DFT results

- CuCd2InS4 in I-42m: HISS CBM effective mass 0.18 m_0
- BaAu$_2$SiTe$_3$Se in No. 1, uniaxially strained by +0.8% along [100]: HSE computed band gap E$_g$ 1.4 eV
- TaAsSe in No. 57: TM E$_f$ -0.4 eV/atom
- intermetallic TaMnCoAl in No. 216: evGW0@r2SCAN computed band gap E$_g$ 0.3 eV